First-principles data

free-standing rock-salt (Fm-3m) MgO(110) slab with 5 cation layers, uncovered surfaces by r2SCAN+rVV10 (remark: not checked against measurements) => surface energy γ (mean of both faces) 2.72 J/m², energy relative to the bulk rock salt (Fm-3m) phase 840.8 meV per cation, magnitude of the vacuum-level offset between the two faces 0.00 eV
the aqueous cleavage of the Si-N bond of Si(NH2)F2-NH2 (a cluster model of silicon nitride) by water, 3 further explicit waters, in pure water, associative path by LC-ωPBE-D3(BJ)/SMD//B3LYP-D4 (remark: this method missed its lab check) => Gibbs energy change ΔG for forming the prereaction complex from the separated reactants at 25 °C 22.9 kJ/mol, Gibbs free energy of the first intermediate (adduct) relative to the separated reactants at 25 °C 32.7 kJ/mol, ΔG(IM2) relative to isolated reactants (adduct, T = 25 °C) 38.8 kJ/mol, G(INT3, adduct) − G(separated reactants) at 25 °C -33.5 kJ/mol, Gibbs free energy of the fourth transition state (Si-N bond cleavage) relative to the separated reactants at 25 °C -6.1 kJ/mol, Gibbs free energy of the product complex relative to the separated reactants at 25 °C -74.7 kJ/mol
amorphous InGaZnO4 of low density (5.24 g/cm³), O atom (neighbours Ga at 1.86 Å (which has 4 O), Ga at 2.02 Å (5 O), In at 2.24 Å (6 O), In at 2.37 Å (5 O); 3.37 Å from the defect) at an O vacancy (charge 0; the missing O was bonded to 2 Ga and 1 Zn; nearest metals Zn at 1.5 Å, Ga at 1.5 Å, Ga at 2.6 Å, In at 3.3 Å and In at 3.8 Å) by r2SCAN meta-GGA (remark: such values missed their lab check; a learned potential made the glass; includes a lasting rearrangement of the glass) => ¹⁷O quadrupole coupling C_Q (eQV_zz/h) -2.55 MHz, EFG asymmetry parameter η 0.65
amorphous In-Ga-Zn oxide (In:Ga:Zn = 1:3:6), Zn atom (neighbours O at 2.03, 2.04, 2.04 and 2.27 Å; nearest metal Zn at 2.89 Å; 2.03 Å from the defect) at an O vacancy (charge +1; the missing O was bonded to 1 Ga and 3 Zn; nearest metals Zn at 1.7 Å, Zn at 2.0 Å, Zn at 2.6 Å, Ga at 2.7 Å and Ga at 3.4 Å) by LAK on r2SCAN geometries (remark: a learned potential made the glass; this form is never the stable one in HSE06) => s-orbital spin population in the atom's PAW sphere 0.025 electrons, p component of the local spin magnetization in the PAW sphere 0.021 electrons, local d spin magnetization in the PAW sphere 0.010 electrons